Computed values

intermetallic CoNiCu₂ (I-4m2), (100) face, slab thickness = 7.1 Å | SevenNet-0 (machine-learned potential) | surface energy σ: 1.7 J/m²
ordered Cd₀.₅Zn₀.₅Te (P3m1), copper-for-cadmium substitution (site 3 of 3), 1/9 substitution | PET-OMAD-S (machine-learned potential) | substitution energy: 0.9 eV
intermetallic CaAu₂Cd (Fm-3m), (110) face, slab thickness = 4.9 Å | r2SCAN meta-GGA | calculated band-gap energy: 0.0 eV
Mo2AsP (Pmn21), (100) surface, 8.3 Å film | DFT-LDA (remark: doubtful: it includes the strain energy of another functional's geometry) | surface energy σ: 2.2 J/m²